| Compound | Symmetry | Method | Calculated band gap [eV] |
|---|---|---|---|
| indium hafnium telluride InHfTe2 | P-3m1 | r2SCAN+rVV10 | 0.00 |
| Fe9P8O32 | P-1 | r2SCAN+U | 1.05 |
| B2 ZnPd | Pm-3m | DFT (r2SCAN) | 0.00 |
| In2AgPSe2 | I-4m2 | hybrid DFT (HSE06) | 0.86 |